When tetragonal ScCuIn2 (I4/mmm, No. 139) is calculated with Meep, on r2SCAN+rVV10, the WGP extinction ratio at 365 nm is 29.1 dB and the wire-grid polarizer transmittance at 365 nm is 66 %. We ran Meep, on r2SCAN on orthorhombic ScFe4Si2 (Pnnm, No. 58) and found that its WGP extinction ratio at 365 nm is 25.7 dB and its wire-grid polarizer transmittance at 365 nm is 65 %. We ran Meep, on r2SCAN with the gap of HSE06 on monoclinic Sr2TaN3 (C2/c, No. 15) and found that its WGP extinction ratio at 365 nm is 0.9 dB and its wire-grid polarizer transmittance at 365 nm is 96 %. We ran Meep, on r2SCAN on monoclinic La4Co2Sn5 (C2/m, No. 12) (gap: HSE06, wavelength: 365, period: 100, width: 30, height: 150) and found that its WGP extinction ratio at 365 nm is 28.8 dB and its wire-grid polarizer transmittance at 365 nm is 66 %. When MgWIr2 (Fm-3m) is calculated with Meep, on r2SCAN, the WGP extinction ratio at 365 nm is 43.8 dB and the wire-grid polarizer transmittance at 365 nm is 63 %. We ran Meep, on r2SCAN on orthorhombic Sc2RhB6 (Pbam, No. 55) and found that its WGP extinction ratio at 365 nm is 29.9 dB and its wire-grid polarizer transmittance at 365 nm is 65 %. When tetragonal Ti3Pd4 (I4/mmm, No. 139) is calculated with Meep, on r2SCAN, the WGP extinction ratio at 365 nm is 38.8 dB and the wire-grid polarizer transmittance at 365 nm is 65 %. We ran Meep, on r2SCAN+rVV10 on monoclinic Sc4Te4Se (C2/m, No. 12) and found that its WGP extinction ratio at 365 nm is 19.8 dB and its wire-grid polarizer transmittance at 365 nm is 69 %. We ran Meep, on r2SCAN on rhombohedral HfIn (R-3m, No. 166) and found that its WGP extinction ratio at 365 nm is 29.1 dB and its wire-grid polarizer transmittance at 365 nm is 69 %. We ran Meep, on r2SCAN on Ta3Ge (I-4) and found that its WGP extinction ratio at 365 nm is 33.4 dB and its wire-grid polarizer transmittance at 365 nm is 65 %. When cubic NpPt4Ag (F-43m, No. 216) is calculated with Meep, on r2SCAN+rVV10, the WGP extinction ratio at 365 nm is 28.6 dB and the wire-grid polarizer transmittance at 365 nm is 67 %. We ran an index that was given by hand on monoclinic CuSn2As3 (Cc, No. 9) (gap: HSE06, wavelength: 365, period: 100, width: 30, height: 150) (remark: with an index that was given by hand) and found that its WGP extinction ratio at 365 nm is 29.8 dB, its wire-grid polarizer transmittance at 365 nm is 65 %, its thin-film refractive index (n) at λ = 365 nm is 2.57 and its film k at 365 nm is 2.57.